{"compound": "a 5-layer stack of MoS2 in AbA BcB CbC BaB AbA stacking", "system": "sites lettered from the bottom, anions in capitals", "method": "r2SCAN+rVV10", "remark": "not checked against measurements", "areal binding energy per interlayer interface [meV/Å²]": 22.24, "out-of-plane potential difference (top minus bottom, in vacuum) [mV]": -112.6, "2D sheet polarization normal to the plane (positive toward the top) [pC/m]": -0.997}
{"compound": "1L-InSe on polar 1L-Al2Te3 (α-In2Se3 type)", "system": "1×1-on-1×1 interface, polar layer strained to the common lattice, its dipole oriented away from the InSe adjoining its hexacoordinate side", "method": "optB86b-vdW", "remark": "not checked against measurements", "interlayer binding energy [meV/Å²]": 19.71, "interlayer gap Δz between the interfacial atomic planes [Å]": 3.170, "change in electrostatic potential from the vacuum below to the vacuum above [V]": -1.374}
{"compound": "bilayer of H-WSTe (Te-W-S from the bottom) on MoSe2 sliding from AbA BaB to AbA CbC stacking", "system": "stacking written from the bottom layer up, anion sites capitalized, lattice mismatch fully accommodated by strain", "method": "rev-vdW-DF2", "remark": "not checked against measurements; sensitive to the choice of valence shells", "Eb per unit area between layers stacked AbA BaB [meV/Å²]": 24.56, "activation energy for sliding away from AbA BaB stacking [meV per unit cell]": 42.23, "interlayer sliding barrier per unit area starting from the AbA BaB configuration [meV/Å²]": 4.424, "activation barrier Ea along the sliding path from AbA CbC stacking [meV per unit cell]": 1.16, "max. interlayer shear stress (initial stacking AbA BaB) [MPa]": 823}
{"compound": "a parallel bilayer of PtSe2 on HfS2 sliding from AbC AbC to AbC BcA stacking", "system": "sites lettered from the bottom, anions in capitals, strained to a common lattice", "method": "optB86b-vdW", "remark": "not checked against measurements; sensitive to the choice of valence shells", "interlayer binding energy (in AbC AbC stacking) [meV/Å²]": 21.89, "sliding barrier (out of AbC AbC stacking) [meV per unit cell]": 25.28, "sliding barrier per area (out of AbC AbC stacking) [meV/Å²]": 2.180, "sliding barrier (out of AbC BcA stacking) [meV per unit cell]": 8.23, "peak interlayer shear stress (out of AbC AbC stacking) [MPa]": 467}
{"compound": "5-layer stack of BN in Ab Bc Ca Bc Ab stacking", "system": "bottom-up stacking notation, uppercase anions", "method": "r2SCAN+rVV10", "remark": "not checked against measurements", "areal binding energy per interlayer interface [meV/Å²]": 21.52}
{"compound": "0°-twist heterobilayer with CdBr2 above InSe shifted laterally from AbbA BcA to AbbA CaB stacking", "system": "stacking written from the bottom layer up, anion sites capitalized, lattice mismatch fully accommodated by strain", "method": "DFT (LDA)", "remark": "not checked against measurements; the LDA lacks long-range dispersion", "interlayer binding energy (in AbbA BcA stacking) [meV/Å²]": 8.48}
{"compound": "monolayer MoSe2 on a polar monolayer of CuBiP2Se6", "system": "2×2 on 1×1 cells, the polar layer strained to fit, the polar layer's dipole away from MoSe2, which lies on its side without the Cu", "method": "optB86b-vdW", "remark": "not checked against measurements", "interlayer binding energy [meV/Å²]": 20.12, "interlayer gap Δz between the interfacial atomic planes [Å]": 3.360, "change in electrostatic potential from the vacuum below to the vacuum above [V]": -0.344}
{"compound": "antiparallel bilayer of HfS2 on H-MoTe2 sliding from AbA BaC to AbA CbA stacking", "system": "stacking written from the bottom layer up, anion sites capitalized, lattice mismatch fully accommodated by strain", "method": "DFT (LDA)", "remark": "not checked against measurements; rough, as the gap is nearly or fully closed; the LDA lacks long-range dispersion", "interlayer binding energy (in AbA CbA stacking) [meV/Å²]": 14.72}